Simulation summary

Within PET-OMat-S (machine-learned potential), a sheet of Sn2Ge2Se3S5 is found to have an E_mix (reference: SnGeSe₄ and SnGeS₄ sheets of the same type) of 0.550 meV per atom.
Within HSE03, a free-standing 2D crystal of ordered Sn₀.₅Ge₀.₅Se₁.₅S₀.₅ (remark: doubtful: it includes the strain energy of another functional's geometry) is found to have an E_mix (reference: SnGeSe₄ and SnGeS₄ sheets of the same type) of 1.243 meV per atom.
A free-standing 2D crystal of ordered Sn₀.₅Ge₀.₅Se₀.₂₅S₁.₇₅ was studied in PBE+D3+SOC (remark: doubtful: it includes the strain energy of another functional's geometry), where its E_mix (reference: SnGeSe₄ and SnGeS₄ sheets of the same type) equals 0.560 meV per atom.
A free-standing 2D crystal of ordered Sn₀.₅Ge₀.₅Se₁.₂₅S₀.₇₅ was studied in GGA-PBEsol, where its E_mix (reference: SnGeSe₄ and SnGeS₄ sheets of the same type) equals -0.233 meV per atom.